Computed values

With optB88-vdW, we obtain for ZrI₄ [P2/c] an average volume per atom of 41.9 Å³/atom.
With DFT-PBEsol, we obtain for ZrTa4C5 [R-3m] (+3% biaxial strain in the (0001) plane) an average volume per atom of 11.7 Å³/atom.